{"formula": "VMo6", "sg": "R-3m", "xc": "r2SCAN meta-GGA", "mean Bader effective charge QB of V [e]": 0.76, "mean Bader effective charge QB of Mo [e]": -0.13}
{"formula": "CsCu2Se2", "sg": "I4/mmm", "xc": "r2SCAN meta-GGA", "mean Bader effective charge QB of Cs [e]": 0.78, "mean Bader effective charge QB of Cu [e]": 0.45, "mean Bader effective charge QB of Se [e]": -0.84}
{"formula": "Mg2CuSn", "sg": "P21/m", "xc": "r2SCAN meta-GGA", "mean Bader effective charge QB of Mg [e]": 1.51, "mean Bader effective charge QB of Cu [e]": -1.53, "mean Bader effective charge QB of Sn [e]": -1.50}
{"formula": "Sc4PdIn12", "sg": "Im-3m", "xc": "r2SCAN meta-GGA", "mean Bader effective charge QB of Sc [e]": 1.40, "mean Bader effective charge QB of Pd [e]": -0.88, "mean Bader effective charge QB of In [e]": -0.39}
{"formula": "K3Ru2O6", "sg": "R3", "xc": "r2SCAN meta-GGA", "mean Bader effective charge QB of K [e]": 0.86, "mean Bader effective charge QB of Ru [e]": 1.83, "mean Bader effective charge QB of O [e]": -1.04}
{"formula": "Cu9Fe9S16", "sg": "P-42m", "xc": "r2SCAN meta-GGA", "mean Bader effective charge QB of Cu [e]": 0.58, "mean Bader effective charge QB of Fe [e]": 1.05, "mean Bader effective charge QB of S [e]": -0.91}
{"formula": "BaCoO2Br", "sg": "Cmcm", "xc": "r2SCAN+U", "mean Bader effective charge QB of Ba [e]": 1.62, "mean Bader effective charge QB of Co [e]": 1.46, "mean Bader effective charge QB of O [e]": -1.14, "mean Bader effective charge QB of Br [e]": -0.80}
{"formula": "C14H8Br2F2O2", "sg": "P21/c", "xc": "r2SCAN+rVV10", "mean Bader effective charge QB of C [e]": 0.23, "mean Bader effective charge QB of H [e]": 0.09, "mean Bader effective charge QB of O [e]": -1.19, "mean Bader effective charge QB of Br [e]": -0.10, "mean Bader effective charge QB of F [e]": -0.68}
{"formula": "K2AgCuCl6", "sg": "C2/m", "xc": "r2SCAN+U+rVV10", "mean Bader effective charge QB of K [e]": 0.88, "mean Bader effective charge QB of Ag [e]": 0.82, "mean Bader effective charge QB of Cu [e]": 0.96, "mean Bader effective charge QB of Cl [e]": -0.59}
{"formula": "CaCrFeC2", "sg": "I-4m2", "xc": "r2SCAN meta-GGA", "mean Bader effective charge QB of Ca [e]": 1.41, "mean Bader effective charge QB of Cr [e]": 1.05, "mean Bader effective charge QB of Fe [e]": 0.56, "mean Bader effective charge QB of C [e]": -1.51}
{"formula": "La2PdGa4Al3", "sg": "P-4m2", "xc": "r2SCAN meta-GGA", "mean Bader effective charge QB of La [e]": 1.43, "mean Bader effective charge QB of Pd [e]": -0.95, "mean Bader effective charge QB of Ga [e]": -1.25, "mean Bader effective charge QB of Al [e]": 1.03}
{"formula": "NaTlGaBr3", "sg": "P21/m", "xc": "r2SCAN+rVV10", "mean Bader effective charge QB of Na [e]": 0.87, "mean Bader effective charge QB of Tl [e]": 0.67, "mean Bader effective charge QB of Ga [e]": 0.56, "mean Bader effective charge QB of Br [e]": -0.70}
{"formula": "FeNi6Ag", "sg": "P4/mmm", "xc": "r2SCAN meta-GGA", "mean Bader effective charge QB of Fe [e]": 0.52, "mean Bader effective charge QB of Ni [e]": -0.06, "mean Bader effective charge QB of Ag [e]": -0.18}
{"formula": "silica", "sg": "P-1", "xc": "r2SCAN meta-GGA", "mean Bader effective charge QB of Si [e]": 3.37, "mean Bader effective charge QB of O [e]": -1.68}
{"formula": "Li4AgBr5", "sg": "P3m1", "xc": "r2SCAN+rVV10", "mean Bader effective charge QB of Li [e]": 0.90, "mean Bader effective charge QB of Ag [e]": 0.48, "mean Bader effective charge QB of Br [e]": -0.81}
{"formula": "Sr2Ir2Ga2B", "sg": "C2/m", "xc": "r2SCAN meta-GGA", "mean Bader effective charge QB of Sr [e]": 1.41, "mean Bader effective charge QB of Ir [e]": -1.46, "mean Bader effective charge QB of Ga [e]": -0.06, "mean Bader effective charge QB of B [e]": 0.24}
{"formula": "ScInSnI6", "sg": "P312", "xc": "r2SCAN+rVV10", "mean Bader effective charge QB of Sc [e]": 1.79, "mean Bader effective charge QB of In [e]": 0.68, "mean Bader effective charge QB of Sn [e]": 1.00, "mean Bader effective charge QB of I [e]": -0.58}
{"formula": "VBrCl2", "sg": "P-1", "xc": "r2SCAN+U+rVV10", "mean Bader effective charge QB of V [e]": 1.71, "mean Bader effective charge QB of Br [e]": -0.51, "mean Bader effective charge QB of Cl [e]": -0.60}
{"formula": "NaBS2O8", "sg": "P2/c", "xc": "r2SCAN meta-GGA", "mean Bader effective charge QB of Na [e]": 0.92, "mean Bader effective charge QB of B [e]": 2.46, "mean Bader effective charge QB of S [e]": 4.08, "mean Bader effective charge QB of O [e]": -1.44}
{"formula": "C6H6Br2Cl2CuN4", "sg": "C2/c", "xc": "r2SCAN+rVV10", "mean Bader effective charge QB of Cu [e]": 0.96, "mean Bader effective charge QB of C [e]": 0.70, "mean Bader effective charge QB of N [e]": -1.30, "mean Bader effective charge QB of H [e]": 0.26, "mean Bader effective charge QB of Br [e]": -0.57, "mean Bader effective charge QB of Cl [e]": -0.15}
{"formula": "Sc3GaC", "sg": "Pm-3m", "xc": "r2SCAN meta-GGA", "mean Bader effective charge QB of Sc [e]": 1.56, "mean Bader effective charge QB of Ga [e]": -2.29, "mean Bader effective charge QB of C [e]": -2.38}
{"formula": "Y3Pd7Ag2", "sg": "R-3m", "xc": "r2SCAN meta-GGA", "mean Bader effective charge QB of Y [e]": 1.74, "mean Bader effective charge QB of Pd [e]": -0.66, "mean Bader effective charge QB of Ag [e]": -0.29}
{"formula": "SrAl2Se4", "sg": "Cccm", "xc": "r2SCAN+rVV10", "mean Bader effective charge QB of Sr [e]": 1.57, "mean Bader effective charge QB of Al [e]": 2.23, "mean Bader effective charge QB of Se [e]": -1.51}
{"formula": "La3Ga2Si3", "sg": "Cmcm", "xc": "r2SCAN meta-GGA", "mean Bader effective charge QB of La [e]": 1.35, "mean Bader effective charge QB of Ga [e]": -0.60, "mean Bader effective charge QB of Si [e]": -0.95}